Relaxed structures from a DFT study of these cases:
- a Ga dangling bond (backed by two As and one O) with Zn in place of the Ga near the interface of Al2O3 on cation-terminated In0.5Ga0.5As(001)
- a Ga dangling bond (backed by two As and one O) near the interface of Al2O3 on cation-terminated In0.5Ga0.5As(001)

They can include metastable forms and reference structures, such as a clean host or a free molecule. Learned potentials proposed many of the starting structures, and made any amorphous part.

A periodic cell (Al58As48Ga27HIn28O98Zn, charge +1, net moment 1 μB), relaxed in r2SCAN:
261
Lattice="11.849 0 0 0 11.7451 0 0.4268 0.5867 31.418" pbc="T T T"
In 0.472 0.117 0.046
In 6.544 5.626 0.009
Ga 9.112 3.135 0.095
O 7.89 10.602 0.127
Ga 2.667 3.309 0.23
In 11.449 6.612 0.265
In 6.148 0.071 0.447
Ga 8.992 9.284 0.84
Ga 2.927 9.179 0.858
As 4.399 4.745 1.512
As 7.668 1.814 1.661
As 10.278 4.719 1.659
As 7.556 7.47 1.74
As 1.699 1.665 1.824
As 1.568 7.472 1.83
As 10.566 10.787 1.883
As 4.445 10.64 2.008
In 0.073 3.227 3.111
In 5.946 3.279 3.072
Ga 9.042 0.374 3.226
Ga 3.131 6.089 3.186
Ga 8.909 6.083 3.241
In 6.027 8.969 3.272
In 0.105 9.123 3.31
Ga 3.03 0.357 3.396
As 1.715 4.64 4.63
As 7.66 10.546 4.623
As 4.486 1.811 4.717
As 10.336 1.851 4.712
As 7.548 4.636 4.692
As 4.362 7.604 4.728
As 10.321 7.584 4.674
As 1.711 10.552 4.793
In 6.064 0.257 6.131
In 0.124 6.135 6.114
Ga 8.986 9.086 6.138
In 11.917 0.323 6.162
Ga 3.066 3.229 6.164
Ga 8.952 3.24 6.189
In 6.005 6.149 6.169
Ga 3.058 9.089 6.234
As 7.622 1.735 7.642
As 1.701 1.763 7.63
As 4.412 4.689 7.642
As 10.356 4.7 7.619
As 1.68 7.605 7.643
As 7.612 7.638 7.619
As 4.451 10.571 7.639
As 10.334 10.562 7.612
Ga 3.068 0.291 9.1
Ga 8.991 0.274 9.112
In 6.024 3.221 9.105
In 11.943 3.224 9.111
Ga 3.056 6.149 9.108
Ga 8.996 6.174 9.082
In 6.023 9.093 9.126
In 11.921 9.091 9.093
As 7.636 4.71 10.548
As 1.675 10.566 10.54
As 10.359 1.739 10.58
As 4.429 1.76 10.57
As 1.681 4.716 10.572
As 4.431 7.591 10.573
As 10.353 7.608 10.577
As 7.629 10.556 10.581
Ga 3.059 3.248 12.013
Ga 9.004 3.25 12.027
Ga 3.015 9.059 11.979
Ga 8.976 9.061 12.044
In 6.07 0.331 12.051
In 11.955 0.273 12.079
In 6.064 6.159 12.08
In 11.951 6.164 12.1
As 4.408 10.526 13.352
As 1.677 1.84 13.477
As 7.656 1.834 13.511
As 4.443 4.673 13.502
As 10.339 10.502 13.498
As 10.37 4.665 13.555
As 7.67 7.602 13.574
As 1.681 7.664 13.555
Ga 3.094 0.295 14.755
Ga 9.041 0.315 14.916
Ga 3.073 6.144 14.947
In 6.009 9.166 14.893
In 6.016 3.237 15.052
In 11.952 3.235 15.109
Ga 9.045 6.103 15.087
In 11.825 9.015 15.086
As 1.625 10.732 16.207
As 4.522 1.49 16.33
As 7.474 10.788 16.296
As 4.503 7.606 16.374
As 10.43 1.61 16.511
As 1.792 4.723 16.484
As 7.691 4.614 16.581
As 10.4 7.466 16.697
Ga 2.906 9.087 17.418
Ga 8.763 9.137 17.509
Ga 3.083 2.914 17.635
Zn 8.596 2.595 17.711
In 6.392 6.485 17.811
In 0.447 0.481 18.049
O 1.533 8.031 18.145
In 6.045 0.356 18.31
In 0.546 6.202 18.32
O 7.377 8.193 18.39
O 1.631 2.139 18.58
O 7.797 1.394 18.944
O 4.347 3.345 18.941
O 2.807 10.048 19.093
O 8.755 10.182 19.126
O 3.36 6.032 19.507
O 4.312 0.71 19.607
Al 1.355 9.001 19.593
O 5.721 10.259 19.672
O 0.727 4.631 19.761
Al 4.578 4.853 19.788
O 6.063 5.856 19.792
Al 7.231 9.318 19.77
O 11.501 9.346 19.823
O 11.684 11.769 19.972
Al 1.164 2.963 20.071
Al 10.202 10.66 20.135
Al 4.034 10.798 20.163
O 11.821 6.974 20.464
Al 4.386 2.256 20.583
Al 8.018 1.464 20.737
O 11.464 2.514 20.792
O 6.282 2.21 20.904
O 2.284 8.336 20.945
Al 3.112 6.826 20.999
O 9.592 0.497 21.118
O 2.614 2.946 21.085
O 7.21 8.226 21.197
Al 0.479 5.523 21.251
Al 11.022 8.351 21.332
O 8.591 3.115 21.434
O 4.768 4.039 21.372
Al 6.214 6.73 21.366
O 9.607 9.551 21.413
Al 11.437 0.866 21.648
O 3.21 10.624 21.809
Al 10.309 3.295 21.931
Al 6.724 3.701 21.897
O 7.357 11.926 21.921
O 2.142 5.669 21.99
O 4.566 6.939 21.986
O 4.32 1.209 22.177
O 10.976 4.916 22.226
O 1.272 0.938 22.384
Al 3.088 4.089 22.438
O 6.949 5.448 22.351
O 9.916 7.395 22.461
Al 8.515 8.561 22.497
O 0.355 9.061 22.516
Al 2.172 9.254 22.474
Al 6.004 1.1 22.61
Al 8.995 11.498 22.81
Al 2.891 12.111 22.826
O 10.879 11.45 23.038
O 11.03 2.313 23.227
O 6.555 2.71 23.351
Al 10.3 6.036 23.487
O 1.623 3.754 23.605
O 2.896 8.103 23.636
O 4.18 4.755 23.697
O 8.57 9.969 23.673
Al 1.071 2.066 23.793
Al 3.825 6.564 23.809
O 7.624 7.689 23.828
Al 11.822 10.227 23.818
O 8.85 1.181 23.944
Al 7.294 5.99 24.041
O 1.808 10.338 24.068
O 8.971 5.173 24.23
O 6.183 0.473 24.377
O 2.815 1.293 24.362
O 11.776 6.363 24.435
Al 7.346 1.788 24.606
Al 1.204 5.111 24.731
O 5.303 6.809 24.734
Al 10.332 1.673 24.889
Al 8.192 8.938 25.098
Al 2.42 8.986 25.101
O 12.109 1.454 25.228
Al 5.061 4.651 25.242
O 6.822 4.786 25.248
O 11.037 9.55 25.236
O 2.653 5.942 25.256
O 6.371 9.544 25.39
O 9.489 7.558 25.55
Al 8.558 4.139 25.705
Al 11.423 7.768 25.704
O 10.257 3.353 25.771
Al 6.093 11.225 25.848
Al 3.714 1.461 25.884
Al 5.415 8.159 25.894
O 4.651 3.023 25.965
O 7.847 2.521 26.077
O 1.263 8.313 26.216
O 3.747 8.756 26.219
O 9.766 0.492 26.263
O 1.056 4.302 26.31
O 4.588 11.799 26.541
O 8.608 9.694 26.698
Al 10.301 10.502 26.696
Al 0.757 1.046 26.837
O 4.556 5.355 26.908
Al 2.642 5.102 27.022
O 11.158 6.561 27.049
O 2.412 1.487 27.123
Al 11.435 3.663 27.084
Al 9.394 6.644 27.054
O 6.588 7.47 27.083
O 12.112 11.172 27.059
O 6.963 12.045 27.202
O 8.75 5.03 27.255
Al 8.478 1.264 27.359
Al 2.617 8.092 27.599
Al 4.881 3.657 27.736
O 11.568 2.068 27.868
O 1.938 6.448 27.986
Al 7.645 8.829 28.035
Al 5.619 6.326 28.127
O 3.126 3.806 28.212
O 10.834 9.446 28.211
Al 12.126 6.201 28.445
O 4.182 7.557 28.411
O 6.073 9.709 28.448
Al 5.43 12.097 28.35
O 4.934 2.085 28.47
O 8.842 2.65 28.544
O 6.295 4.605 28.476
O 8.878 7.454 28.468
Al 12.222 10.415 28.618
Al 8.04 4.205 28.717
O 11.762 4.491 28.685
O 1.969 9.521 28.692
Al 3.101 1.948 28.754
O 9.247 12.032 28.807
O 3.726 11.897 29.148
Al 10.552 1.42 29.216
Al 5.206 8.562 29.433
Al 10.005 8.467 29.458
O 8.448 9.487 29.53
O 6.199 7.109 29.747
O 11.446 7.177 29.679
O 11.754 11.775 29.716
Al 3.034 10.469 29.762
Al 8.084 11.148 29.781
O 6.532 12.024 29.83
O 1.743 2.134 29.923
Al 0.65 3.534 30.014
O 8.343 4.74 30.435
O 10.905 2.675 30.572
O 4.19 9.378 30.59
H 4.152 3.266 30.691
O 1.493 4.649 31.072
O 10.477 8.813 31.181
O 2.147 10.78 31.252

A periodic cell (Al58As48Ga27HIn28O98Zn, charge +2), relaxed in r2SCAN:
261
Lattice="11.849 0 0 0 11.7451 0 0.4268 0.5867 31.418" pbc="T T T"
In 0.47 0.118 0.03
Ga 9.116 3.132 0.087
O 7.888 10.601 0.123
Ga 2.66 3.305 0.216
In 11.457 6.61 0.255
In 6.148 0.072 0.438
Ga 8.993 9.285 0.825
Ga 2.93 9.181 0.852
As 4.4 4.745 1.505
As 7.671 1.811 1.659
As 10.282 4.721 1.653
As 7.563 7.465 1.731
As 1.703 1.66 1.818
As 1.574 7.47 1.825
As 10.566 10.789 1.876
As 4.448 10.642 2.005
In 0.077 3.227 3.099
In 5.948 3.281 3.062
Ga 9.045 0.373 3.223
Ga 3.136 6.087 3.182
Ga 8.915 6.083 3.236
In 6.034 8.967 3.259
In 0.109 9.123 3.297
Ga 3.032 0.356 3.394
As 1.719 4.637 4.623
As 7.662 10.543 4.618
As 4.488 1.816 4.711
As 10.341 1.855 4.705
As 7.554 4.634 4.686
As 4.368 7.607 4.72
As 10.324 7.589 4.667
As 1.715 10.547 4.787
In 6.068 0.259 6.125
In 0.128 6.136 6.106
Ga 8.99 9.088 6.14
In 11.921 0.324 6.154
Ga 3.07 3.231 6.166
Ga 8.957 3.242 6.19
In 6.011 6.151 6.162
Ga 3.063 9.088 6.235
As 7.626 1.734 7.637
As 1.705 1.761 7.625
As 4.417 4.695 7.636
As 10.36 4.706 7.614
As 1.684 7.601 7.637
As 7.615 7.636 7.614
As 4.454 10.575 7.633
As 10.339 10.568 7.608
Ga 3.072 0.293 9.107
Ga 8.997 0.276 9.118
In 6.029 3.223 9.103
In 11.95 3.227 9.109
Ga 3.061 6.151 9.114
Ga 9 6.176 9.089
In 6.028 9.095 9.124
In 11.925 9.091 9.09
As 7.639 4.71 10.546
As 1.675 10.566 10.537
As 10.364 1.748 10.576
As 4.433 1.766 10.566
As 1.685 4.717 10.571
As 4.435 7.598 10.57
As 10.359 7.614 10.576
As 7.632 10.556 10.579
Ga 3.065 3.252 12.022
Ga 9.008 3.255 12.034
Ga 3.016 9.061 11.988
In 6.074 0.332 12.055
In 11.958 0.277 12.082
In 6.069 6.165 12.084
In 11.956 6.166 12.105
Ga 8.981 9.066 12.054
As 4.409 10.532 13.35
As 1.678 1.844 13.476
As 7.658 1.838 13.509
As 4.447 4.682 13.502
As 10.344 10.508 13.499
As 10.371 4.673 13.556
As 7.675 7.604 13.574
As 1.683 7.667 13.557
Ga 3.097 0.299 14.765
Ga 9.042 0.322 14.928
In 6.01 9.169 14.898
Ga 3.078 6.15 14.96
In 6.024 3.245 15.058
In 11.952 3.238 15.115
Ga 9.055 6.114 15.104
In 11.823 9.016 15.099
As 1.624 10.737 16.206
As 4.529 1.497 16.327
As 7.471 10.793 16.294
As 4.507 7.612 16.378
As 10.435 1.613 16.514
As 1.796 4.72 16.482
As 7.695 4.619 16.583
As 10.41 7.472 16.709
Ga 2.91 9.097 17.426
Ga 8.764 9.143 17.519
Ga 3.085 2.91 17.647
Zn 8.598 2.597 17.723
In 6.396 6.488 17.823
In 0.453 0.477 18.064
O 1.533 8.043 18.141
In 6.044 0.36 18.331
In 0.596 6.197 18.351
O 7.377 8.199 18.391
O 1.63 2.14 18.583
O 7.799 1.393 18.945
O 4.348 3.349 18.941
O 2.803 10.059 19.092
O 8.751 10.192 19.125
O 3.338 6.031 19.508
O 4.306 0.716 19.603
Al 1.351 9.009 19.597
O 5.72 10.266 19.671
O 0.729 4.624 19.773
Al 4.566 4.857 19.793
O 6.048 5.864 19.792
Al 7.23 9.323 19.777
O 11.495 9.345 19.818
O 11.683 11.768 19.978
Al 1.162 2.956 20.082
Al 10.199 10.662 20.141
Al 4.03 10.804 20.169
O 11.829 6.971 20.463
Al 4.386 2.259 20.591
Al 8.016 1.464 20.743
O 11.458 2.512 20.79
O 6.279 2.21 20.9
O 2.285 8.341 20.942
Al 3.105 6.828 21.005
O 9.589 0.495 21.12
O 2.615 2.942 21.088
O 7.205 8.227 21.197
Al 0.476 5.52 21.263
Al 11.018 8.348 21.33
O 8.588 3.114 21.433
O 4.765 4.039 21.372
Al 6.209 6.732 21.372
O 9.601 9.546 21.407
Al 11.431 0.87 21.661
O 3.207 10.624 21.809
Al 10.304 3.295 21.932
Al 6.721 3.699 21.898
O 7.353 11.923 21.921
O 2.139 5.67 21.996
O 4.561 6.937 21.986
O 4.319 1.202 22.175
O 10.972 4.915 22.229
O 6.946 5.446 22.349
O 1.269 0.937 22.384
Al 3.085 4.087 22.444
O 9.915 7.393 22.458
Al 8.513 8.558 22.498
O 0.352 9.062 22.511
Al 2.169 9.254 22.475
Al 6.001 1.094 22.616
Al 8.989 11.497 22.815
Al 2.887 12.108 22.829
O 10.872 11.447 23.041
O 11.026 2.305 23.22
O 6.55 2.706 23.351
Al 10.295 6.037 23.491
O 1.618 3.754 23.605
O 2.892 8.101 23.636
O 4.177 4.752 23.699
O 8.566 9.966 23.672
Al 1.072 2.064 23.796
Al 3.819 6.561 23.814
O 7.621 7.686 23.826
Al 11.819 10.225 23.817
O 8.843 1.182 23.945
Al 7.292 5.986 24.041
O 1.805 10.338 24.066
O 8.967 5.169 24.228
O 6.179 0.471 24.379
O 2.814 1.294 24.361
O 11.774 6.364 24.433
Al 7.339 1.788 24.61
Al 1.201 5.111 24.733
O 5.3 6.805 24.735
Al 10.329 1.669 24.887
Al 8.188 8.935 25.097
Al 2.418 8.986 25.101
O 12.106 1.454 25.228
Al 5.06 4.649 25.243
O 6.821 4.782 25.248
O 11.035 9.546 25.234
O 2.651 5.941 25.257
O 6.369 9.541 25.39
O 9.486 7.553 25.546
Al 8.556 4.136 25.703
Al 11.421 7.767 25.702
O 10.255 3.349 25.767
Al 6.088 11.221 25.848
Al 3.712 1.46 25.884
Al 5.412 8.155 25.893
O 4.649 3.021 25.966
O 7.843 2.519 26.083
O 1.262 8.312 26.216
O 3.745 8.755 26.219
O 1.053 4.301 26.311
O 9.763 12.234 26.26
O 4.585 11.797 26.543
O 8.606 9.689 26.698
Al 10.299 10.498 26.694
Al 0.754 1.044 26.836
O 4.554 5.352 26.91
Al 2.64 5.1 27.022
O 11.156 6.56 27.045
O 2.409 1.486 27.123
Al 11.432 3.661 27.08
Al 9.392 6.64 27.051
O 6.586 7.468 27.084
O 12.108 11.17 27.056
O 6.958 12.041 27.202
O 8.752 5.023 27.254
Al 8.475 1.257 27.355
Al 2.615 8.091 27.597
Al 4.881 3.656 27.737
O 11.568 2.068 27.869
O 1.937 6.446 27.987
Al 7.645 8.823 28.035
Al 5.617 6.323 28.125
O 3.124 3.804 28.215
O 10.833 9.443 28.209
Al 5.425 12.096 28.347
Al 12.124 6.199 28.438
O 4.181 7.557 28.411
O 4.932 2.085 28.473
O 8.854 2.642 28.549
O 6.296 4.602 28.478
O 8.877 7.448 28.467
O 6.078 9.709 28.453
Al 12.217 10.414 28.615
Al 8.042 4.198 28.712
O 11.757 4.49 28.683
O 1.965 9.519 28.693
Al 3.099 1.947 28.75
O 9.241 12.022 28.802
O 3.722 11.897 29.149
Al 10.535 1.426 29.207
Al 5.205 8.561 29.431
Al 10.006 8.462 29.454
O 8.448 9.478 29.536
O 6.196 7.106 29.748
O 11.444 7.171 29.676
O 11.747 11.777 29.712
Al 3.03 10.468 29.759
Al 8.077 11.14 29.774
O 6.529 12.024 29.828
O 1.746 2.137 29.928
Al 0.646 3.533 30.006
O 8.344 4.734 30.434
O 10.904 2.673 30.574
O 4.189 9.379 30.589
H 4.162 3.276 30.689
O 1.484 4.646 31.076
O 10.484 8.811 31.179
O 2.146 10.779 31.253
In 6.977 6.207 31.414

A periodic cell (Al58As48Ga27HIn28O98Zn), relaxed in r2SCAN:
261
Lattice="11.849 0 0 0 11.7451 0 0.4268 0.5867 31.418" pbc="T T T"
In 6.541 5.636 0.021
In 0.477 0.116 0.063
Ga 9.11 3.14 0.101
O 7.898 10.605 0.13
Ga 2.679 3.315 0.239
In 11.445 6.617 0.274
In 6.154 0.072 0.457
Ga 2.929 9.178 0.865
Ga 8.995 9.286 0.853
As 4.405 4.745 1.519
As 7.672 1.818 1.664
As 10.281 4.718 1.661
As 7.559 7.475 1.748
As 1.705 1.672 1.827
As 1.57 7.473 1.833
As 10.572 10.786 1.892
As 4.449 10.637 2.01
In 0.08 3.229 3.122
In 5.952 3.281 3.084
Ga 9.05 0.376 3.231
Ga 3.134 6.091 3.193
Ga 8.913 6.083 3.246
In 6.031 8.973 3.288
In 0.112 9.124 3.324
Ga 3.036 0.359 3.398
As 1.722 4.644 4.638
As 7.669 10.549 4.63
As 4.494 1.808 4.723
As 10.344 1.85 4.718
As 7.554 4.639 4.699
As 4.368 7.601 4.735
As 10.328 7.579 4.681
As 1.72 10.557 4.798
In 6.072 0.256 6.139
In 0.132 6.136 6.122
Ga 8.994 9.085 6.138
In 11.926 0.323 6.17
Ga 3.075 3.228 6.163
Ga 8.96 3.239 6.189
In 6.012 6.149 6.177
Ga 3.065 9.091 6.233
As 7.631 1.737 7.647
As 1.71 1.766 7.636
As 4.421 4.683 7.648
As 10.364 4.694 7.624
As 1.69 7.608 7.648
As 7.62 7.64 7.624
As 4.46 10.566 7.644
As 10.343 10.557 7.617
Ga 3.077 0.29 9.092
Ga 8.999 0.271 9.105
In 6.033 3.218 9.107
In 11.951 3.221 9.114
Ga 3.065 6.147 9.1
Ga 9.005 6.171 9.074
In 6.031 9.092 9.128
In 11.93 9.089 9.096
As 1.686 10.568 10.542
As 10.366 1.731 10.583
As 4.438 1.752 10.573
As 1.692 4.716 10.575
As 7.647 4.709 10.551
As 4.441 7.584 10.576
As 10.361 7.602 10.579
As 7.64 10.557 10.584
In 6.08 0.326 12.047
Ga 3.067 3.243 12
Ga 9.012 3.245 12.016
Ga 3.027 9.057 11.967
Ga 8.985 9.056 12.031
In 11.964 0.267 12.074
In 6.072 6.154 12.074
In 11.961 6.16 12.092
As 4.419 10.52 13.355
As 1.687 1.835 13.476
As 7.666 1.832 13.513
As 4.452 4.664 13.501
As 10.344 10.495 13.496
As 10.381 4.657 13.553
As 7.678 7.6 13.574
As 1.691 7.664 13.553
Ga 3.102 0.291 14.741
Ga 9.048 0.307 14.903
Ga 3.08 6.139 14.929
In 6.016 9.155 14.888
In 6.023 3.231 15.045
In 11.962 3.228 15.098
Ga 9.05 6.094 15.066
In 11.835 9.013 15.074
As 1.639 10.726 16.206
As 4.524 1.485 16.331
As 7.484 10.78 16.296
As 4.508 7.595 16.374
As 10.436 1.602 16.507
As 1.799 4.723 16.478
As 7.702 4.609 16.578
As 10.402 7.46 16.687
Ga 2.91 9.077 17.412
Ga 8.767 9.129 17.5
Ga 3.086 2.915 17.623
Zn 8.603 2.587 17.7
In 6.399 6.475 17.8
In 0.452 0.479 18.035
O 1.538 8.02 18.147
In 6.049 0.35 18.289
In 0.527 6.199 18.29
O 7.383 8.182 18.389
O 1.636 2.136 18.579
O 7.797 1.393 18.943
O 4.347 3.34 18.942
O 2.811 10.039 19.095
O 8.759 10.172 19.127
O 3.37 6.032 19.508
O 4.32 0.704 19.612
Al 1.359 8.993 19.59
O 5.722 10.247 19.675
O 0.725 4.634 19.752
Al 4.585 4.85 19.783
O 6.071 5.85 19.791
Al 7.232 9.311 19.76
O 11.508 9.346 19.828
O 11.685 11.769 19.967
Al 1.167 2.967 20.061
Al 10.206 10.656 20.128
Al 4.039 10.792 20.158
O 11.82 6.977 20.469
Al 4.388 2.256 20.574
Al 8.019 1.464 20.73
O 11.471 2.514 20.794
O 6.285 2.213 20.905
O 2.286 8.334 20.95
Al 3.116 6.825 20.996
O 9.595 0.499 21.116
O 2.612 2.947 21.083
Al 0.482 5.525 21.241
O 7.216 8.224 21.196
Al 11.026 8.353 21.334
O 8.595 3.116 21.434
O 4.769 4.04 21.371
Al 6.217 6.729 21.36
O 9.614 9.556 21.418
Al 11.444 0.86 21.634
O 3.214 10.627 21.812
Al 10.314 3.293 21.929
Al 6.728 3.702 21.893
O 7.361 11.929 21.921
O 2.144 5.67 21.988
O 4.57 6.941 21.986
O 4.322 1.218 22.179
O 10.981 4.916 22.222
O 1.272 0.938 22.383
Al 3.092 4.089 22.433
O 6.953 5.449 22.351
O 9.917 7.397 22.464
Al 8.518 8.564 22.495
O 0.357 9.062 22.521
Al 2.174 9.256 22.474
Al 6.007 1.106 22.605
Al 9 11.499 22.804
Al 2.895 12.118 22.82
O 10.884 11.453 23.037
O 11.032 2.323 23.234
O 6.56 2.714 23.351
Al 10.305 6.034 23.482
O 1.627 3.754 23.606
O 2.898 8.105 23.638
O 4.181 4.757 23.696
O 8.57 9.972 23.672
Al 1.068 2.067 23.79
Al 3.826 6.566 23.805
O 7.625 7.692 23.829
Al 11.823 10.23 23.819
O 8.855 1.18 23.943
Al 7.301 5.99 24.039
O 1.807 10.337 24.074
O 8.976 5.175 24.23
O 6.186 0.475 24.374
O 2.816 1.293 24.361
O 11.776 6.363 24.437
Al 7.351 1.788 24.601
Al 1.206 5.11 24.73
O 5.299 6.812 24.737
Al 10.334 1.677 24.891
Al 8.192 8.941 25.097
Al 2.419 8.986 25.102
O 12.111 1.454 25.229
Al 5.062 4.659 25.242
O 6.824 4.792 25.248
O 11.037 9.553 25.237
O 2.653 5.944 25.255
O 6.37 9.547 25.389
O 9.489 7.561 25.554
Al 8.559 4.142 25.708
Al 11.421 7.769 25.705
O 10.258 3.357 25.777
Al 6.096 11.23 25.847
Al 3.716 1.464 25.883
Al 5.413 8.161 25.895
O 4.652 3.028 25.962
O 7.849 2.523 26.07
O 1.262 8.313 26.217
O 3.745 8.758 26.221
O 9.766 0.496 26.265
O 1.056 4.302 26.31
O 4.591 11.802 26.538
O 8.607 9.698 26.695
Al 10.301 10.505 26.697
Al 0.76 1.047 26.837
O 4.554 5.359 26.908
Al 2.641 5.104 27.022
O 2.415 1.489 27.122
Al 11.438 3.663 27.089
Al 9.393 6.649 27.058
O 11.158 6.562 27.052
O 6.587 7.473 27.084
O 12.114 11.173 27.061
O 6.966 12.049 27.202
O 8.745 5.037 27.256
Al 8.479 1.273 27.364
Al 2.617 8.093 27.601
Al 4.881 3.66 27.735
O 11.568 2.065 27.867
O 1.936 6.449 27.986
Al 7.642 8.836 28.035
Al 5.617 6.33 28.131
O 3.126 3.807 28.209
O 10.834 9.449 28.21
O 4.181 7.558 28.412
O 6.066 9.711 28.44
Al 5.434 12.098 28.354
O 4.935 2.087 28.467
O 8.821 2.659 28.539
O 6.29 4.611 28.477
Al 12.125 6.202 28.45
O 8.877 7.461 28.469
Al 12.225 10.413 28.619
Al 8.034 4.214 28.723
O 11.765 4.491 28.687
O 1.972 9.522 28.693
Al 3.101 1.95 28.756
O 9.254 12.042 28.813
O 3.728 11.897 29.146
Al 10.574 1.408 29.227
Al 5.206 8.564 29.434
Al 10.003 8.473 29.462
O 8.446 9.498 29.523
O 6.201 7.114 29.748
O 11.445 7.181 29.681
O 11.764 11.77 29.721
Al 3.036 10.471 29.766
Al 8.092 11.158 29.789
O 6.536 12.025 29.833
O 1.737 2.128 29.916
Al 0.654 3.534 30.021
O 8.343 4.748 30.436
O 10.907 2.675 30.569
O 4.192 9.38 30.589
H 4.147 3.263 30.683
O 1.505 4.651 31.067
O 10.474 8.82 31.179
O 2.151 10.78 31.253
